DFT results

Formula	Space group	Case	lab value	Functional	Remark	Result
(SF3)(BF4)	P3_1	(01-11) slab	-	r²SCAN+rVV10	perhaps lowered by a distortion	specific surface energy 0.3 J m⁻²
Ni2Ir2Pt	I4/mmm	(105) slab, non-spin-polarized	-	PBEsol	-	electron work function 5.5 eV
Mg3B4O	R-3m	-	-	anisotropic Eliashberg theory in r²SCAN	-	anisotropic Eliashberg T_c (r2SCAN) 36.6 K
Ba8Hf3Zr5O24	Pm-3m	-	-	r²SCAN	-	electronic part of the relative permittivity (ε_el) 4.43; wavenumber of the lowest optical phonon at the Γ point 35 cm^-1; highest phonon frequency at Γ with the non-analytical term correction 806 cm^-1; mean wavenumber of the polar vibrational modes 136 cm^-1; lowest principal static relative permittivity 46.8
Sc3V5N	P4/mmm	-	-	r²SCAN	-	ρ_calc 4.80 g/cc; E_hull (compound itself excluded from the hull) 83 meV atom⁻¹; E_coh 4.88 eV/atom; DOS at E_F 0.82 per eV per atom
Ni3Be3P	R3m	-	-	r²SCAN	-	net magnetization 0.0 μB/atom
CsCu3Se3	P63/mcm	(0001) surface	-	r²SCAN+rVV10	-	specific surface energy 0.1 J m⁻²
Cd2SbAs	P21/c	temperature: 600, bands: hse06, carriers: holes, doping: 19	-	phonons at Γ and the response to a field (r²SCAN+rVV10)	-	static dielectric constant ε_s (AMSET input) 30.0; effective polar-mode energy E_po 10 meV
YSnSe3	Imm2	-	-	r²SCAN, for the best-conducting or the mean polarisation	-	photon energy at which the interband ε_2 reaches 1 for the best-conducting or the mean polarization 0.89 eV; energy of the first plasmon for the polarisation of highest conductivity or averaged over polarisations 0.86 eV
Zn7CoTe8	P-4m2	-	-	Boltzmann equation in r²SCAN+rVV10	-	mean fractional phonon linewidth at T = 300 K from r²SCAN Boltzmann transport calculations 0.99 %
Ag3CuZnBeSi2Se7S	P1	-	-	a learned potential, harmonic, on a structure that the potential relaxed and DFT didn't	-	lowest zone-center optical phonon frequency (MLIP, imaginary shown as negative) 29 cm^-1; highest Γ-point phonon frequency without LO-TO splitting (machine-learning potential) 501 cm^-1; phonon ω_min over cell-doubling q (ML potential, < 0 if imaginary) 23 cm^-1; imaginary soft-mode frequency from an ML potential (most negative value, 0 if none) 0 cm^-1; upper limit of the phonon spectrum predicted by an ML potential 517 cm^-1; first moment of the normalised phonon DOS from a machine-learned potential 194 cm^-1
YNi2InO7	Imma	temperature: 300	-	r²SCAN+U	-	largest principal value of the r2SCAN+U BTE lattice thermal conductivity tensor at 300 K 4.59 W m⁻¹ K⁻¹; r2SCAN+U BTE mean phonon thermal conductivity at 300 K neglecting phonon-isotope scattering 4.35 W m⁻¹ K⁻¹; four-phonon scattering fraction for heat-carrying modes at 300 K from the Boltzmann transport equation with r2SCAN+U 18.6 %; MFP above which phonons contribute half of κ_L at 300 K from the Boltzmann transport equation with r²SCAN+U 15.3 nm; lattice thermal conductivity along the a axis at 300 K from the Boltzmann transport equation with r2SCAN+U 4.18 W m⁻¹ K⁻¹; r2SCAN+U phonon thermal conductivity in the b direction at 300 K from the Boltzmann transport equation 4.59 W m⁻¹ K⁻¹
NaZrSe2	R-3m	-	-	r²SCAN	-	formation energy per atom -1.5 eV/atom
TlBr3	Cccm	-	-	r²SCAN	-	ρ_calc 5.32 g/cc; E_hull (compound itself excluded from the hull) -29 meV atom⁻¹; E_coh 2.11 eV/atom
BeO	P6_3mc	-	BeO (hexagonal, P63mc): formation enthalpy = -610.9 kJ/mol (293 K)	r²SCAN	-	formation energy per atom -3.0 eV/atom
KTaSi2O7	P4bm	-	-	r²SCAN	-	ρ_calc 4.18 g/cc; E_hull (compound itself excluded from the hull) -2 meV atom⁻¹; E_coh 6.47 eV/atom